Calculated properties

Calculations on AlGa6N7 (C2/m) with r²SCAN+rVV10 yield an energy of formation of -0.43 eV per atom. Calculations on Re2Hf (P6_3/mmc) with PBE yield a density of 17.65 g/cm³, a mean distance to the nearest neighbour of 2.740 Å, a lattice constant a of 5.268 Å, a lattice constant c of 8.629 Å and a mean distance from the Hf site to its 16 nearest neighbours of 3.122 Å. In experiments on it, a = 5.239, c = 8.584 Å (C14). Calculations on ordered Hf0.5Ti0.5NbN2 (P2/m) (ε_biax = -1.5% in the (001) plane) with PBE yield a calculated band gap of 0.00 eV. Calculations on ordered Al0.25Ga0.75BNP (P-6m2) (ε_biax = +3% in the (0001) plane) with HSE06@PBE (remark: doubtful: the k-points may have missed a band edge, or a crossing of bands) yield a calculated smallest direct gap of 0.914 eV. Calculations on ordered Hf0.25Zr0.25Ti0.5O2 (Pm) (-1% [001] uniaxial strain) with RPBE (remark: doubtful) yield a hole mass (harmonic mean over directions) of 2.646 m_e. With MACE-MPA-0 (machine-learned potential), we obtain for ordered MgS0.25Se0.75 (Pm) a volume of 26.2 Å³ per atom. With TPSS, we obtain for ZrS2 (Fd-3m) (remark: doubtful: it includes the strain energy of another functional's geometry) an energy of formation of -1.58 eV per atom. When ZrS2 (P-3m1) is measured, the formation enthalpy is -135.3 kcal/mol (298 K). With RPBE, we obtain for a 2D form of ordered W0.5Mo0.5Te2 (+0.5% in-plane biaxial strain) a calculated smallest direct gap of 1.129 eV. With PBE, we obtain for ordered MgS0.5Se0.5 (P3m1) (at a pressure of 4 GPa) a volume of 23.2 Å³ per atom. With PBE+D3(BJ), we obtain for Cu2BiSbS4 (P21/m) a lattice constant a of 6.091 Å, a lattice constant b of 3.830 Å, a lattice constant c of 14.23 Å, a density of 5.863 g/cm³, a mean distance to the nearest neighbour of 2.346 Å and a β of the conventional cell of 90.13 °. Calculations on CdI2-type HfS2 (ε_biax = +0.5% in the (0001) plane) with HSE06 yield a calculated smallest direct gap of 2.700 eV. With PBE, we obtain for AgRe2 (Cmmm) a lowest optical phonon at the zone centre (negative if imaginary) of 51.73 cm⁻¹.